Simulation summary

With r2SCAN, we obtain for a (111)-oriented slab of AuCu3 (approximately 11 Å thick, with Ag on the outermost Cu sites) (remark: doubtful) a DOS within ~0.2 eV of EF of 0.344 states/eV per atom.
With rev-vdW-DF2, we obtain for a (110)-oriented slab of NaLiGaH2 (approximately 8 Å thick, indexed in the ordered unit cell, with Ag on the outermost Na sites) a DOS within ~0.2 eV of EF of 0.077 states/eV per atom.
With WC, we obtain for the HfNiSi2(1 0 0) surface (No. 31) (thickness t = 5.7 Å) a DOS within ~0.2 eV of EF of 0.603 states/eV per atom.
With r2SCAN, we obtain for MoRuNi (C2/m) a DOS within ~0.2 eV of EF of 1.002 states/eV per atom.
With r2SCAN, we obtain for the Ta5VC6(1 0 0) surface (No. 12) (thickness t = 6.6 Å) a DOS within ~0.2 eV of EF of 0.378 states/eV per atom.
With PBEsol, we obtain for the TiNbGe2(0 1 0) surface (No. 65) (thickness t = 7.0 Å) a DOS within ~0.2 eV of EF of 0.786 states/eV per atom.
Calculations on the ZrTa2C3(0 0 1) surface (No. 71) (thickness t = 4.8 Å) with vdW-DF-cx yield a DOS within ~0.2 eV of EF of 0.686 states/eV per atom.
With PBEsol, we obtain for the CoFe(0 1 0) surface (No. 65) (thickness t = 15.9 Å) a DOS within ~0.2 eV of EF of 0.949 states/eV per atom, a spin polarization around the Fermi energy of -64.16 % and a highest spin magnetic moment among all atomic sites of 2.780 μB.
Calculations on the Fe2Co2PtNi(1 1 0) surface (No. 123) (thickness t = 4.1 Å) with PBE yield a DOS within ~0.2 eV of EF of 0.752 states/eV per atom and a highest spin magnetic moment among all atomic sites of 2.972 μB.
Calculations on the CuGaTe2(11-20) surface (No. 166) (thickness t = 8.1 Å) with PBEsol yield a DOS within ~0.2 eV of EF of 0.419 states/eV per atom.
Calculations on the C54-TiSi2(0 1 0) surface (thickness t = 6.1 Å) with PBE yield a DOS within ~0.2 eV of EF of 0.620 states/eV per atom.
Calculations on TaMo (Cmmm) with LDA yield a DOS within ~0.2 eV of EF of 0.645 states/eV per atom and an average vF of 7.199 10⁵ m/s.
With PBE, we obtain for a (001)-oriented slab of MgCuAl2 (approximately 7 Å thick, with Tl on the outermost Al sites) (remark: doubtful) a DOS within ~0.2 eV of EF of 0.423 states/eV per atom.
Calculations on the V2CO(11-20) surface (No. 166) (thickness t = 5.9 Å) with PBEsol yield a DOS within ~0.2 eV of EF of 0.693 states/eV per atom.
In experiments on VFe (Pm-3m), the ordered moment is 0.9 μB (for Fe, ordered alloy, sublattice average, slight atomic disorder, neutron diffraction). Calculations on B2 VFe with LDA yield a DOS within ~0.2 eV of EF of 1.503 states/eV per atom, an average vF of 2.527 10⁵ m/s, a spin polarization around the Fermi energy of 58.66 % and a highest spin magnetic moment among all atomic sites of 0.773 μB.
With LDA, we obtain for a 2D slab of PtCdSb3 (No. 107) (1-layer slab) a DOS within ~0.2 eV of EF of 0.469 states/eV per atom.